Calculated properties

- monoclinic Pt$_{5}$Se$_{4}$ (001)/orthorhombic BaTiO$_{3}$ (010) interface: r2SCAN+rVV10 with HSE06 band edges (remark: this method failed a lab check: a barrier's change between two metals on one substrate) Schottky barrier height for electrons 1.06 eV, Schottky barrier height for holes 2.46 eV